Simulation summary

Q: What does rev-vdW-DF2//r2SCAN+rVV10 give for the reaction HfCl4 → HfCl3* + Cl* at a full inhibitor layer of butylamine (bound by BuNH2 + OH* → C4H10N* + H2O; 4.2 per nm²), less one molecule per cell, on OH-terminated amorphous HfO2 (6.7 OH nm⁻²) (1.19 nm² cell) (remark: not checked against measurements; one patch of a glass that a learned potential made)?
A: The reaction energy (from the separated reactants to the adsorbed products) is -1.53 eV.

Q: What does HSE06 ΔSCF on r2SCAN geometries give for an In atom (neighbours O at 2.13, 2.16, 2.17, 2.19 and 2.34 Å; H at 1.89 Å; nearest metal Ga at 3.24 Å; 1.89 Å from the defect) at interstitial H (charge -1; as H on metal; nearest metals In at 1.9 Å, In at 2.0 Å, Ga at 2.8 Å, Ga at 3.2 Å and In at 3.4 Å) in amorphous In-Ga oxide (In:Ga = 3:1) (remark: not checked against measurements; a learned potential made the glass; usually not the lowest form at this charge; without the cell's charged background, about 0.2 eV higher per unit of positive charge)?
A: The core-level In 3d binding-energy shift (relative to its element's mean in the defect-free film) is -0.54 eV.

Task: estimate the r2SCAN+rVV10 result for O-deficient, Ca-doped monoclinic HfO2 (P21/c), 3.12% of cation sites holding Ca and 1.56% of O sites empty for charge neutrality (clamped to the polar phase's (001) plane at 0% biaxial strain, in its own lowest orientation, one quasi-random Hf31CaO63 cell) (remark: not checked against measurements).
Answer: shortest edge of the pseudocubic cell 5.021 Å, middle edge of the pseudocubic cell 5.235 Å and longest edge of the pseudocubic cell 5.260 Å

Task: estimate the rev-vdW-DF2 result for SiFN(CH3)2(a) → N(CH3)2(a) + SiF(a) at the Si-terminated TaSi2(10-12) surface (remark: this method missed its lab check).
Answer: activation barrier from the adsorbed reactant 0.38 eV

Q: What does r2SCAN meta-GGA give for an O atom (bonded to 1 In and 2 Ga; 2.77 Å from the defect) at interstitial H (charge -1; as a hydroxyl; nearest metals Ga at 2.4 Å, In at 2.7 Å, Ga at 2.7 Å, In at 2.9 Å and Ga at 3.2 Å) in a-InGaZnO4 (cooling rate 3 K/ps) (remark: such values missed their lab check; a learned potential made the glass; it may ionize in a larger cell; metals trap two of the electrons, and in HSE06 such forms are almost never as stable as charge +1)?
A: The quadrupole coupling C_Q of ¹⁷O is 6.00 MHz and the field-gradient asymmetry η is 0.12.

Task: estimate the transition-state theory on r2SCAN+rVV10 result for tetrakis(dimethylamido)molybdenum adsorbed on a full inhibitor layer of acetylacetone (enol) (bound by Hacac + NH2* → C5H7O2* + NH3; 3.4 per nm²), less one molecule per cell, on NH2/NH-terminated amorphous Si3N4 (4.3 NH2/nm², 4.3 NH/nm²) (1.16 nm² cell) (remark: not checked against measurements; one patch of a glass that a learned potential made; the slab has a lower form; with estimated vibrations).
Answer: Arrhenius activation energy of molecular desorption (250 °C) 1.00 eV, log10 of the prefactor of molecular desorption in s⁻¹ (250 °C) 19.8, log10 of the rate constant of molecular desorption in s⁻¹ (150 °C) 7.8, log10 of the rate constant of molecular desorption in s⁻¹ (250 °C) 10.1 and log10 of the rate constant of molecular desorption in s⁻¹ (350 °C) 11.7

Task: estimate the r2SCAN on HSE06 geometries result for the B-S pair (B_Si–S_Si) in diamond cubic Si (Fd-3m, no. 227) (charge 0, spin 1/2, about C3v symmetry, nucleus: Si with 1 S at 2.33 Å and 3 Si at 2.34 to 2.37 Å, 4.37 Å from the atom with the most spin, mean of 3 alike) (remark: probably depends on the cell's size; the isotropic part lacks core polarization).
Answer: isotropic ²⁹Si hyperfine coupling a -8.27 MHz and axial ²⁹Si hyperfine coupling b (A∥ = a + 2b) -4.42 MHz

Q: What does r2SCAN + defect scattering theory give for substitutional Ga on the Sc site (Ga_Sc) in cubic Al3Sc (Pm-3m, no. 221) (remark: not checked against measurements)?
A: The residual resistivity in the dilute limit is 13.6 μΩ cm per at.%.

Q: What does r2SCAN on r2SCAN+rVV10 geometries give for one CH4 molecule in amorphous SiO2 of ordinary density, built by bond switching (at one cell's lowest site, centred 3.2 Å from the nearest atom of the undisturbed glass, closest contact H to O 2.65 Å) (remark: not checked against measurements; the glass is a bond-switching model)?
A: The solution energy (from the free gas, negative if bound) is -0.10 eV.

Q: What does HSE06 on r2SCAN+rVV10 geometries give for In,Ta co-doped antipolar orthorhombic Pbca HfO2 with 12.5% In and 12.5% Ta on the cation sites (stress-free, one quasi-random Hf24In4Ta4O64 cell) (remark: not checked against measurements)?
A: The highest filled level relative to the polar Pca21 phase's (aligned at the anions) is -0.01 eV and the lowest empty level relative to the polar Pca21 phase's (aligned at the anions) is -0.09 eV.

Task: estimate the GGA-PBEsol result for the band of the symmetric C-H stretch of CH3 bonded to Si (3 modes per cell) at the reacting site after the step Si-H* + SiMe3(NMe2) → Si-SiMe3* + HNMe2 on 4H-SiC(0001) surface with each topmost Si atom terminated by one H (1.0 nm² cell) (remark: not checked against measurements; the product may have lower forms; rough, from few k-points).
Answer: infrared intensity (per cell, summed over both in-plane directions) 3.4 km/mol

Q: What does r2SCAN meta-GGA give for an extra O atom in amorphous TiSi (in one cell, at the highest saddle of the easiest endless path, with nearby atoms Si 1.69, Ti 2.00, Ti 2.06 Å away, without zero-point energy) (remark: not checked against measurements; a site's energy may be too low, if the glass itself settled; for H in metallic glasses such barriers are mostly above the measured ones; a learned potential made the glass)?
A: The activation energy of diffusion is 1.84 eV.